r2SCAN+rVV10 predicts that an unsupported (1̄11) nanosheet comprising 5 cationic layers of m-ZrO₂ (P21/c) (exchange of one O for 2 F on both faces, 1 per face per 44 Å² cell) (remark: not checked against measurements) has a longitudinal surface stress along the 6.76 Å edge of the surface cell (negative if compressive) of 2.93 N/m, an in-plane surface stress normal to the 6.76 Å lattice vector (positive = tensile) of 3.19 N/m and a magnitude of the surface shear stress along the 6.76 Å cell edge of 0.46 N/m.